[RPBE] Mg adatom on Cu(100) (remark: the same calculation in r2SCAN+rVV10 missed its lab check on barriers): lowest hopping diffusion barrier = 0.249 eV
[HSE06 on r2SCAN+rVV10 geometries] h-BN-like Al0.67Sc0.33N with 16.7% In substitution on the cation sublattice, layers constrained to be planar, stress-free, one quasi-random Al24Sc16In8N48 cell (remark: not checked against measurements): valence band offset relative to the wurtzite phase (anion-aligned) = 1.08 eV, ΔCBM vs. wurtzite, anion alignment = 0.18 eV
[HSE06 on r2SCAN geometries] In-Ga-Zn oxide (amorphous, 5:1:3 metal atomic ratio), O atom (bonded to 2 In and 2 Zn at 1.94 to 2.14 Å), defect-free, quenched sample 3 (remark: such values missed their lab check; a learned potential made the glass): NQCC C_Q for ¹⁷O = 2.35 MHz
[r2SCAN-D4//ωB97X-D3(BJ)] dissociative ionization of gaseous SbH2(SH) by electron impact to give SbH2 + SH⁺ + 2 e⁻ (remark: not checked against measurements): Eth (thermochemical, 0 K) = 12.82 eV
[r2SCAN-D4/SMD//B3LYP-D4 with 12 explicit outer waters] reaction [BF2(OH)2]⁻(aq) ⇌ [BOF2(OH)]²⁻(aq) + H⁺(aq) (remark: the same calculation in ωB97M-V/SMD missed its lab check; the method's mean absolute error on like measurements is 2.6 log units): pKa value at 25 °C = 14.3
[optB88-vdW//rev-vdW-DF2] the reaction CH2C(O)O* → CH2* + CO2* on Co(0001) (remark: the same calculation in rev-vdW-DF2 missed its lab check): energy barrier for the surface reaction from the adsorbed initial state = 0.73 eV
[transition-state theory on ωB97M-V//r2SCAN+rVV10] OH-terminated amorphous SiO2 (4.1 OH nm⁻²), trimethylaluminium adsorbed on a full inhibitor layer of (dimethylamino)trimethylsilane (bound by SiMe3(NMe2) + H* → SiC3H9* + C2H7N; 2.8 per nm²), 1.45 nm² cell (remark: not checked against measurements; one patch of a glass that a learned potential made; the slab has a lower form; with estimated vibrations): Arrhenius parameter Ea of molecular desorption at 250 °C = 0.51 eV, log10 of the molecular desorption rate constant in s⁻¹ at 150 °C = 9.8, log10 of the molecular desorption rate constant in s⁻¹ at 250 °C = 11.0, log10 of the molecular desorption rate constant in s⁻¹ at 350 °C = 11.8
[DFT (r2SCAN)] self-trapped holes (a peroxide at charge +2) in amorphous Ga-Zn oxide (Ga:Zn = 2:1), on atoms within a few Å of an O site at the top of the valence band, originally bonded to Ga at 1.82 Å, Zn at 1.90 Å, Zn at 1.94 Å, Fermi level at the conduction band minimum, against the perfect film (remark: a learned potential made the glass; not checked against measurements, and a related check on crystals missed; one site in one model): charged-state formation energy (q = +2) = 4.03 eV
[DD-PBE0] interstitial O in amorphous In-Ga-Zn oxide (In:Ga:Zn = 2:1:1), Fermi level at the conduction band minimum, against ½O2 (remark: a learned potential made the glass; not checked against measurements, and a related check on crystals missed): std. dev. of formation energy over sites, q = 0 = 0.17 eV, std. dev. of formation energy over sites, q = -2 = 0.38 eV
[r2SCAN+rVV10] Si0.25Ge0.75(001) 2×1 surface with spectator H adatoms away from the reaction site, reaction Si2H6(g) → SiH3* + SiH3* (dissociative adsorption) at the two atoms of one dimer (bare Si and bare Si), 2.51 nm² cell (remark: this method missed its lab check on barriers; one random arrangement of the alloy): barrier height referenced to the adsorbed state = 0.53 eV, ETS − E(separated reactants) = 0.09 eV, reverse barrier = 2.72 eV, ΔE‡_overall, largest rise from any state to a subsequent one = 0.53 eV
[HSE06 ΔSCF on r2SCAN+rVV10 geometries] bare amorphous InGaZnO4, C atom (in C4H10Ga; bonded to 2 H, C and Ga; C-C 1.53 Å, C-Ga 1.96 Å) of reacted GaEt3 (split into C4H10Ga (on O) and C2H5 (on Ga)), coverage 0.86 per nm² (remark: its lab check passed, but had no case like this; one small patch, and a learned potential made the glass; other products may be lower): C 1s XPS peak position on a binding-energy scale zeroed at the adsorbate-free surface's vacuum level and calibrated with one measured line = 289.05 eV
[a collision-limit estimate on r2SCAN-D4//PBE0-D3(BJ)] gas-phase reaction Co(dmap)2 → Co(dmap) + dmap, dmap: 1-dimethylamino-2-propoxo (remark: not checked against measurements): maximum possible log10 k∞ at 200 °C, k∞ in s⁻¹ = -28.8, maximum possible log10 k∞ at 300 °C, k∞ in s⁻¹ = -19.8, maximum possible log10 k∞ at 400 °C, k∞ in s⁻¹ = -13.5
[DFT-LDA] a 4-layer stack of WSe2 in AbA BcB CbC BaB stacking, sites lettered from the bottom, anions in capitals (remark: not checked against measurements): V_2 − V_1 (mean electrostatic potential at each layer's atoms, layers numbered from the bottom) = -50.6 mV, V_3 − V_2 (mean electrostatic potential at each layer's atoms, layers numbered from the bottom) = -2.4 mV, V_4 − V_3 (mean electrostatic potential at each layer's atoms, layers numbered from the bottom) = -76.7 mV
[DFT (PBEsol)] Pca2₁ ZrO2 with 3.12% Sr on cation sites, compensated by vacancies on 1.56% of O sites, (001) film at -3% biaxial strain, one quasi-random Zr31SrO63 cell, single domain, axis 1 the long one and 3 along the polarization as counted from fluorite (remark: not checked against measurements): stress-form piezoelectric constant (e31) = -0.42 C m⁻², stress-form piezoelectric constant (e32) = -2.19 C m⁻², stress-form piezoelectric constant (e15) = 0.02 C m⁻², stress-form piezoelectric constant (e24) = 0.85 C m⁻²
[r2SCAN-D4/SMD//B3LYP-D4 with no outer waters] the aqueous conversion of [ScCl(H2O)7]²⁺ (square antiprismatic, singlet) to [ScCl(H2O)5]²⁺ (octahedral, singlet), balanced by liquid water (remark: not checked against measurements): standard Gibbs free energy change at 25 °C = -15.1 kJ mol⁻¹
[r2SCAN molecular dynamics] bare Pt(111), one impact of a neutral 4 eV Xe atom, incident at 45° from the normal, on a line that passes 1.69 Å from Pt at the top and 0.41 Å from Pt at the top, slab at 0 K, at the moment of the greatest force on the projectile (remark: one trajectory, not a mean): instantaneous force on the projectile = 6.6 eV/Å, distance between the projectile and the nearest Pt atom = 2.29 Å, projectile depth coordinate measured from the host's highest atom (positive into the solid) = -2.19 Å, Ek(projectile) = 2.35 eV
[r2SCAN-D4//ωB97X-D3(BJ)] gaseous B(allyl)Me2, name: (allyl)dimethylborane (remark: not checked against measurements): vertical ionization potential = 8.86 eV, adiabatic ionization potential = 8.31 eV
[rev-vdW-DF2] SiF3I adsorbed on Si-terminated C54-TiSi2(111): fluorine–silicon bond length in the adsorbate = 1.58 Å, silicon–iodine bond length in the adsorbate = 2.40 Å
[DFT (PBEsol)] Si at the coincidence interface of Cu(111) with Ru(0001), one solute atom per 0.72 nm², matched at 13:12 surface cells, rotated by 16.1°, Ru strained by -2.7% and -2.7% (remark: the same calculation in r2SCAN missed its lab check; an idealized interface, with no sites tried inside the Ru; the conductor would break within itself first): effect of solute on work of separation, per solute atom, Rice-Wang (positive = cohesion-enhancing, negative = embrittling), Ru-side fracture surface carrying the solute = 0.26 eV
[PBEsol ΔSCF on r2SCAN geometries] TiN(001)/amorphous HfO2/TiN(001) with an excess of 5.2 O atoms nm⁻², Ti atom (bonded to 5 N at 2.00 to 2.15 Å and 1 C at 2.15 Å; bonded to the added C; in the electrode's outer plane) at C on O's site (in the electrode's outer plane) in a stack (remark: atoms' shifts narrowly missed their lab check; one small model of the interface; the stack has a lower, rebuilt form; includes a wider rearrangement of the stack; atoms move off their sites): Ti 2p3/2 binding energy relative to the Fermi level, calibrated to one measured line = 455.81 eV, Ti 2p BE shift vs. the mean BE inside the defect-free electrode = 0.30 eV, initial-state part of ΔEB(Ti 2p) w.r.t. the mean EB of interior electrode sites with the defect absent = 0.09 eV, screening contribution to the Ti 2p binding-energy shift, referenced to the average inside the electrode of the defect-free stack = 0.21 eV
[detailed balance with unit sticking on optB88-vdW//rev-vdW-DF2] NH3 adsorbed on the (110) facet of tetragonal-phase MoSi2 terminated by molybdenum and silicon (remark: the same calculation in rev-vdW-DF2 missed its lab check on binding energies): common logarithm of the desorption rate coefficient k_des in s⁻¹ at 200 °C = 3.8, common logarithm of the desorption rate coefficient k_des in s⁻¹ at 300 °C = 5.7, common logarithm of the desorption rate coefficient k_des in s⁻¹ at 400 °C = 7.1
[PBEsol at r2SCAN's lattice] 4H-carborundum (P63mc), vacancy–H defect pair (V_{Si}–H_{i}), 4H polytype, charge -1, C3v symmetry (remark: the ground state's spin is unsure): hydrogen–carbon bond distance in the defect center = 1.111 Å
[hybrid DFT (HSE06)] bixbyite indium sesquioxide, F–vacancy defect pair (F_{O}–V_{In}), charge -1, spin 1/2, on the In site with 6 O at a mean 2.19 Å, about C1 symmetry, nucleus: In with 6 O at 2.13 to 2.26 Å, 4.76 Å from the atom with the most spin (remark: this charge is never the stable one; the isotropic part lacks core polarization): A_iso(¹¹⁵In) = -25.1 MHz, axial hyperfine parameter b for indium-115 (with A∥ = a + 2b) = 1.48 MHz
[DFT (r2SCAN)] Pca2₁ Hf0.5Zr0.5O2 with 12.5% Te on the cation sites, stress-free, one quasi-random Hf14Zr14Te4O64 cell, uniform polarization reversal with oxygen crossing the cation planes, through Pbcm (remark: the same calculation in r2SCAN+rVV10 missed its lab check; real films switch at far lower fields): forward intrinsic coercive field (maximum-slope estimate from the switching path) = 17.7 MV/cm, intrinsic coercive field for backward switching, from the steepest slope of the energy path = 19.0 MV/cm
[DD-PBE0 + transition-state theory with r2SCAN prefactors] an O vacancy holding one H in amorphous In-Zn oxide (In:Zn = 5:1), mean over sites (remark: a learned potential made the glass; not checked against measurements; only 10 of 21 sites gave a value; in r2SCAN it would probably ionise first at most sites): log10 hopping rate [s⁻¹], easiest (lowest-Ea) H hop among metals, charge +1, 100 °C = -7.8, log10 hopping rate [s⁻¹], easiest (lowest-Ea) H hop among metals, charge +1, 250 °C = -1.8, log10 hopping rate [s⁻¹], easiest (lowest-Ea) H hop among metals, charge +1, 400 °C = 1.4
[PBEsol (partly with r2SCAN force constants) + T-matrix and Boltzmann transport] zinc(II) oxide, substitutional P impurity at the Zn site (P_{Zn}), charge +3, no free-carrier scattering, averaged over directions (remark: the same calculation in r2SCAN missed its lab check on dopants that give free carriers; the defect's scattering is probably a little low): critical defect density nc for a 10% loss of lattice thermal conductivity (LTC) at 300 K = 5.3e+18 cm^-3, critical defect density nc for a 50% loss of lattice thermal conductivity (LTC) at 300 K = 8.9e+19 cm^-3
[DFT (r2SCAN)] bcc Mo Σ19 (116)[1-10] symmetric tilt grain boundary containing Ta, substituting for Mo 3.8 Å from the boundary plane, one solute atom per 0.61 nm² (remark: this method missed its lab check): ΔE_seg (bulk Mo substitutional reference, negative = exothermic segregation) = 0.06 eV
[a mean-field microkinetic model on r2SCAN+rVV10//rev-vdW-DF2 (worse than guessing on published processes)] Ru thermal ALD on Ru(0001) with RuOF4 as the precursor and H2 as the co-reactant, doses: 10 Pa for 2 s then 100 Pa for 10 s, with 5 s purges (remark: this model missed its lab check; self-limited growth; the outcome rests on a by-product's vapour pressure, which is very unsure): net number of Ru atoms deposited per unit area per cycle at 200 °C = 0.94 atoms/nm²
[r2SCAN on r2SCAN+rVV10 geometries] a free-standing (001) film of 6 cation layers cut from polar orthorhombic (Pca21) HfO2, polar axis c, 1×2 cell, with 2 × (OH⁻ added on the positive face and H⁺ added on the negative face), doped with 2 La for Hf and 1 O vacancy per 52 Å² cell, dopants in the outermost cation layer at the polarization's negative face (remark: not checked against measurements; includes a lasting rearrangement of the host): La doping energy ΔE with uptake of La2O3 (hexagonal) and release of HfO2 (monoclinic) = -0.871 eV per La
[r2SCAN molecular dynamics] aluminium nitride (P63mc), lattice N atom given an initial recoil energy, wurtzite structure, bonded to 4 Al, 192-atom cell at 0 K, kicked along [0.19 0.81 -1 0.17], 14° from pointing at a bonded neighbour, on a line that passes 0.4 Å from the Al atom 1.8 Å ahead (remark: not checked against measurements; from the kinematics of one head-on collision with a free atom): minimum hydrogen ion kinetic energy to reach the recoil threshold for any stable defect = 236 eV, minimum helium ion kinetic energy to reach the recoil threshold for any stable defect = 85.3 eV, minimum boron ion kinetic energy to reach the recoil threshold for any stable defect = 60.0 eV, minimum fluorine ion kinetic energy to reach the recoil threshold for any stable defect = 60.4 eV, minimum argon ion kinetic energy to reach the recoil threshold for any stable defect = 76.7 eV, minimum arsenic ion kinetic energy to reach the recoil threshold for any stable defect = 111 eV
[LAK on r2SCAN geometries] In-Ga-Zn oxide (amorphous, 4:1:1 metal atomic ratio), O atom (bonded to 3 In and 1 Zn; 3.74 Å from the defect) at interstitial H (charge -1; as a hydroxyl; nearest metals In at 2.4 Å, Zn at 2.6 Å, In at 2.8 Å, In at 2.8 Å and In at 3.1 Å) (remark: such values missed their lab check; a learned potential made the glass; metals trap two of the electrons, and in HSE06 such forms are almost never as stable as charge +1; includes a lasting rearrangement of the glass): NQCC C_Q for ¹⁷O = 1.95 MHz
[hybrid DFT (HSE06)] O at an interstitial site in amorphous In-Ga-Zn oxide (In:Ga:Zn = 2:1:2 at. ratio), at a site where it rests at charge 0 as a peroxide ion, with O bonded to Ga at 2.12 Å, In at 2.23 Å, and O bonded to Ga at 1.94 Å, Zn at 1.97 Å (remark: a learned potential made the glass; not checked against measurements, and a related check on crystals missed; the RPA puts such levels lower in energy; one site in one model): transition level ε(2-/0) measured down from the CBM = 0.68 eV